First-principles data

- AuAg2In (space group P-3m1): PET-MAD-S 1.6 (machine-learned potential) G_VRH 21.62 GPa, polycrystalline Young's modulus (Hill) 59.69 GPa, second-order elastic constant C11 100.3 GPa, second-order elastic constant C12 67.49 GPa, second-order elastic constant C13 72.19 GPa, second-order elastic constant C33 137.2 GPa
- aluminum nitride (AlN): DFT (PBEsol) G_VRH 119.3 GPa, polycrystalline Young's modulus (Hill) 299.0 GPa, second-order elastic constant C11 379.9 GPa, second-order elastic constant C12 137.2 GPa, second-order elastic constant C13 107.2 GPa [lab value: shear modulus 131 GPa, Young's modulus 310 GPa (ceramic, 99.8% purity), C11 410 GPa (wurtzite, 300 K), C12 140 GPa (wurtzite, 300 K), C13 100 GPa]